compound  case  method  average nearest-neighbor distance [Å]  out-of-plane distance between the outermost atoms [Å]  shortest W nearest-neighbour distance [Å]  largest W–ligand distance in the first coordination shell [Å]
tungsten disulfide  two-dimensional crystal, ε = +6% along the shortest lattice translation, zero transverse strain  PBE  2.444  3.402  2.421  2.824